| Crystal | Case | Method | Remark | log₁₀ of the desorption rate coefficient in s⁻¹ at 200 °C | log₁₀ of the desorption rate coefficient in s⁻¹ at 300 °C | log₁₀ of the desorption rate coefficient in s⁻¹ at 400 °C |
|---|---|---|---|---|---|---|
| MoCl₄* on Si-terminated t-MoSi₂(112) | - | detailed balance with unit sticking on r²SCAN+rVV10//rev-vdW-DF2 | the same calculation in rev-vdW-DF2 missed its lab check on binding energies | -10.3 | -5.5 | -2.1 |
| Al(CH₃)I₂ adsorbate on the Al/Sc-terminated Al₃Sc(111) facet | - | detailed balance with unit sticking on r²SCAN+rVV10//rev-vdW-DF2 | the same calculation in rev-vdW-DF2 missed its lab check on binding energies | -6.0 | -2.0 | 0.8 |
| adsorbed BF₃ on Rh(211) | - | detailed balance with unit sticking on optB88-vdW//rev-vdW-DF2 | the same calculation in rev-vdW-DF2 missed its lab check on binding energies | 11.6 | 12.0 | 12.2 |
| SiF₃CH₃ adsorbate on the Ni/Si-terminated NiSi(111) facet | - | detailed balance with unit sticking on optB88-vdW//rev-vdW-DF2 | the same calculation in rev-vdW-DF2 missed its lab check on binding energies | 11.7 | 12.2 | 12.6 |
| CH3CHCHC(CH3)O adsorbed on Mo(110) | - | detailed balance with unit sticking on rev-vdW-DF2 | this method missed its lab check on binding energies | -13.4 | -7.6 | -3.6 |
| SiH₃N(CH₃)₂ adsorbate on the Co/Si-terminated CoSi(100) facet | - | detailed balance with unit sticking on rev-vdW-DF2 | this method missed its lab check on binding energies; some starts fell apart, so it may be short-lived | -2.8 | 0.9 | 3.4 |
| AlClF2 adsorbed on Al-terminated RuAl(100) | - | detailed balance with unit sticking on rev-vdW-DF2 | this method missed its lab check on binding energies | -11.2 | -6.2 | -2.8 |
| SiI₃CH₂CHCH₂ on the silicon-terminated PtSi(011) surface, Miller index referred to axes b < a < c | - | detailed balance with unit sticking on r²SCAN+rVV10//rev-vdW-DF2 | the same calculation in rev-vdW-DF2 missed its lab check on binding energies | -4.6 | -0.3 | 2.7 |
| I atom adsorbed on the W(110) surface | - | detailed balance with unit sticking on rev-vdW-DF2 | this method missed its lab check on binding energies | -24.1 | -17.5 | -12.8 |
| CH3C(CH3)O adsorbed on Si-terminated C49-TiSi2(021) (axes a < c < b) | - | detailed balance with unit sticking on r²SCAN+rVV10//rev-vdW-DF2 | the same calculation in rev-vdW-DF2 missed its lab check on binding energies; the surface itself rearranges | 2.7 | 5.5 | 7.4 |
| Al(acac)(CH3)2 adsorbed on Co(0001) | acac: acetylacetonate | detailed balance with unit sticking on rev-vdW-DF2 | this method missed its lab check on binding energies | 6.6 | 8.9 | 10.6 |
| SiH3F adsorbed on Si-terminated Mo5Si3(110) | - | detailed balance with unit sticking on rev-vdW-DF2 | this method missed its lab check on binding energies | 3.5 | 5.8 | 7.3 |